rev-vdW-DF2 gives CH$_2$CCH* dissociation to CH$_2$CC* and H* on the Mo/N termination of β-Mo$_2$N(001) (remark: the program warned about an electronic state) a d$_{TS}$(C-H), breaking bond of 1.55 Å, an imaginary frequency of the transition state (magnitude, rigid slab) of 754 1/cm, a transition-state net Bader charge of the adsorbate of -1.30 e and a change in forward activation energy on including zero-point energy of -0.10 eV.

rev-vdW-DF2 gives CH$_3$NH(ads) → CH$_2$NH(ads) + H(ads) on the Ru(10$\bar{1}$1) surface a d$_{TS}$(C-H), breaking bond of 1.44 Å, an imaginary frequency of the transition state (magnitude, rigid slab) of 910 1/cm, a transition-state net Bader charge of the adsorbate of -0.39 e and a change in forward activation energy on including zero-point energy of -0.16 eV.

rev-vdW-DF2 gives cyclo[C(CHCH)CCCHCHCH]_ad + O_ad → cyclo[C(CHC)CCCHCHCH]_ad + OH_ad on the (321) surface of Mo a d$_{TS}$(C-H), breaking bond of 1.52 Å, a transition-state H–O distance for the bond being formed of 1.25 Å, an imaginary frequency of the transition state (magnitude, rigid slab) of 1458 1/cm, a transition-state net Bader charge of the adsorbate of -3.24 e and a change in forward activation energy on including zero-point energy of -0.11 eV.

rev-vdW-DF2 gives CHNHCHC(ads) → CCHNHC(ads) + H(ads) on the Ni(111) surface a d$_{TS}$(C-H), breaking bond of 1.50 Å, an imaginary frequency of the transition state (magnitude, rigid slab) of 892 1/cm, a transition-state net Bader charge of the adsorbate of -0.70 e and a change in forward activation energy on including zero-point energy of -0.19 eV.

rev-vdW-DF2 gives the reaction CH3CH* → CH3C* + H* on Si-terminated IrSi(011) (axes b < a < c) a d$_{TS}$(C-H), breaking bond of 1.61 Å, an imaginary frequency of the transition state (magnitude, rigid slab) of 765 1/cm, a transition-state net Bader charge of the adsorbate of -0.81 e and a change in forward activation energy on including zero-point energy of -0.15 eV.

rev-vdW-DF2 gives the reaction dmap* → CH3N(CH3)CH2C(CH3)O* + H* on Al-terminated θ-CuAl2(001) (dmap: 1-dimethylamino-2-propoxide) (remark: the saddle has no imaginary mode on a rigid slab) a d$_{TS}$(C-H), breaking bond of 2.15 Å, a transition-state net Bader charge of the adsorbate of -1.52 e and a change in forward activation energy on including zero-point energy of -0.21 eV.

rev-vdW-DF2 gives loss of one H atom from adsorbed CH$_3$NCH$_2$ to the surface, forming CH$_3$NCH* and H*, on Al-terminated Al$_3$Ta(110) a d$_{TS}$(C-H), breaking bond of 1.45 Å, an imaginary frequency of the transition state (magnitude, rigid slab) of 354 1/cm, a transition-state net Bader charge of the adsorbate of -1.45 e and a change in forward activation energy on including zero-point energy of -0.17 eV.

rev-vdW-DF2 gives the reaction CH3CNCH3* → CH3CNCH2* + H* on Ni/Si-terminated NiSi(111) (remark: the surface itself rearranges) a d$_{TS}$(C-H), breaking bond of 1.75 Å, an imaginary frequency of the transition state (magnitude, rigid slab) of 489 1/cm, a transition-state net Bader charge of the adsorbate of -1.62 e and a change in forward activation energy on including zero-point energy of -0.18 eV.

rev-vdW-DF2 gives the reaction C2H4* → CH2CH* + H* on Cu(111) a d$_{TS}$(C-H), breaking bond of 1.81 Å, an imaginary frequency of the transition state (magnitude, rigid slab) of 975 1/cm, a transition-state net Bader charge of the adsorbate of -0.36 e and a change in forward activation energy on including zero-point energy of -0.20 eV.

rev-vdW-DF2 gives the bond-breaking step that turns adsorbed CH$_2$CHCH into adsorbed CHCHCH plus hydrogen adatom on Al/Ir-terminated IrAl(110) a d$_{TS}$(C-H), breaking bond of 1.51 Å, an imaginary frequency of the transition state (magnitude, rigid slab) of 792 1/cm, a transition-state net Bader charge of the adsorbate of -0.49 e and a change in forward activation energy on including zero-point energy of -0.13 eV.

rev-vdW-DF2 gives the reaction cyclo[CH2CHCHCHCHCH]* → C6H6* + H* on Rh(111) precovered with 7.9 CO per nm² (1.01 nm² surface supercell) a d$_{TS}$(C-H), breaking bond of 1.21 Å, an imaginary frequency of the transition state (magnitude, rigid slab) of 300 1/cm, a transition-state net Bader charge of the adsorbate of 0.28 e and a change in forward activation energy on including zero-point energy of -0.11 eV.

rev-vdW-DF2 predicts that CH$_2$CHCH$_2$* + O* → CH$_2$CCH$_2$* + OH* on Ir(111) has a d$_{TS}$(C-H), breaking bond of 1.42 Å, a transition-state H–O distance for the bond being formed of 1.39 Å, an imaginary frequency of the transition state (magnitude, rigid slab) of 1616 1/cm, a transition-state net Bader charge of the adsorbate of -0.78 e and a change in forward activation energy on including zero-point energy of -0.16 eV.

rev-vdW-DF2 predicts that the reaction cyclo[CCHCHCHCH]* → cyclo[CCCHCHCH]* + H* on Mo/Si-terminated tetragonal MoSi2(110) has a d$_{TS}$(C-H), breaking bond of 1.66 Å, an imaginary frequency of the transition state (magnitude, rigid slab) of 851 1/cm, a transition-state net Bader charge of the adsorbate of -1.75 e and a change in forward activation energy on including zero-point energy of -0.21 eV.

rev-vdW-DF2 predicts that CH$_3$CH(CH$_3$)CH$_3$* → CH$_3$C(CH$_3$)CH$_3$* + H* on the Si-terminated tetragonal WSi$_2$(112) surface has a d$_{TS}$(C-H), breaking bond of 1.52 Å, an imaginary frequency of the transition state (magnitude, rigid slab) of 1187 1/cm, a transition-state net Bader charge of the adsorbate of -0.38 e and a change in forward activation energy on including zero-point energy of -0.16 eV.

rev-vdW-DF2 predicts that CH$_3$CCCCH$_2$(a) → CH$_2$CCCCH$_2$(a) + H(a) on the (110) face of CsCl-prototype RuSi terminated by both Ru and Si has a d$_{TS}$(C-H), breaking bond of 1.68 Å, an imaginary frequency of the transition state (magnitude, rigid slab) of 704 1/cm, a transition-state net Bader charge of the adsorbate of -1.71 e and a change in forward activation energy on including zero-point energy of -0.14 eV.

rev-vdW-DF2 gives CH$_2$C* ⟶ CHC* + H* at the Si-terminated (011) facet of RhSi (MnP structure type, lattice constants b < a < c) a d$_{TS}$(C-H), breaking bond of 1.54 Å, an imaginary frequency of the transition state (magnitude, rigid slab) of 861 1/cm, a transition-state net Bader charge of the adsorbate of -1.61 e and a change in forward activation energy on including zero-point energy of -0.14 eV.